{"compound": "L10 FeNi", "space_group": "P4/mmm, no. 123", "method": "DFT (PBEsol)", "electronic density of states near the Fermi level (within about 0.2 eV) [states/eV per atom]": 0.642, "mean Fermi speed [10⁵ m/s]": 4.513, "spin polarization ratio near the Fermi energy [%]": -29.36, "maximum local spin moment [μ_B]": 2.533, "measured": "Fe0.5Ni0.5 (alloy, Fm-3m): ordered moment 2.6 μB (for Fe, neutron diffraction and magnetometry)"}
{"compound": "rhodium monoarsenide", "system": "(100) slab, ~11 Å thick", "method": "DFT-LDA", "electronic density of states near the Fermi level (within about 0.2 eV) [states/eV per atom]": 0.669}
{"compound": "(0 0 1) monoclinic Pd2InSb surface", "space_group": "P2_1/c, no. 14", "system": "9.2 Å thick", "method": "DFT (PBEsol)", "electronic density of states near the Fermi level (within about 0.2 eV) [states/eV per atom]": 0.408}
{"compound": "(1 1 0) cubic LaYRuPd surface", "space_group": "F-43m, no. 216", "system": "4.9 Å thick", "method": "DFT (PBEsol)", "electronic density of states near the Fermi level (within about 0.2 eV) [states/eV per atom]": 0.678}
{"compound": "(0 0 1) tetragonal Nb2Ru surface", "space_group": "I4/mmm, no. 139", "system": "4.8 Å thick", "method": "DFT (PBEsol)", "electronic density of states near the Fermi level (within about 0.2 eV) [states/eV per atom]": 1.431}
{"compound": "(0 1 0) monoclinic InSn3Bi surface", "space_group": "P2_1/m, no. 11", "system": "8.0 Å thick", "method": "MS-PBEl", "remark": "doubtful: the cells may differ in a second way, such as a distortion that only some of them made, so their differences needn't come from the stated change", "electronic density of states near the Fermi level (within about 0.2 eV) [states/eV per atom]": 0.373}
{"compound": "(1 1 0) tetragonal GaGe2Bi surface", "space_group": "I-42d, no. 122", "system": "8.5 Å thick", "method": "HSEsol", "electronic density of states near the Fermi level (within about 0.2 eV) [states/eV per atom]": 0.087}
{"compound": "(0 1 0) monoclinic Ba3In4Ge2 surface", "space_group": "C2/m, no. 12", "system": "4.8 Å thick", "method": "DFT (PBEsol)", "electronic density of states near the Fermi level (within about 0.2 eV) [states/eV per atom]": 0.891}
{"compound": "(1 1 0) tetragonal MgInSnBi surface", "space_group": "P4mm, no. 99", "system": "14.6 Å thick", "method": "r2SCAN+SOC", "remark": "doubtful", "electronic density of states near the Fermi level (within about 0.2 eV) [states/eV per atom]": 0.387}
{"compound": "(0 1 0) monoclinic Hf2PdSi2 surface", "space_group": "C2/m, no. 12", "system": "7.8 Å thick", "method": "HSE06 hybrid DFT", "electronic density of states near the Fermi level (within about 0.2 eV) [states/eV per atom]": 0.449}
{"compound": "RuCoNi", "space_group": "C2/m", "system": "(100) surface, 20.9 Å film", "method": "HISS", "electronic density of states near the Fermi level (within about 0.2 eV) [states/eV per atom]": 0.311, "spin polarization ratio near the Fermi energy [%]": -20.53, "maximum local spin moment [μ_B]": 2.095}
{"compound": "(0 1 0) triclinic Ag5In2Sn2 surface", "space_group": "P-1, no. 2", "system": "10.2 Å thick", "method": "HSE06 hybrid DFT", "remark": "doubtful", "electronic density of states near the Fermi level (within about 0.2 eV) [states/eV per atom]": 0.280}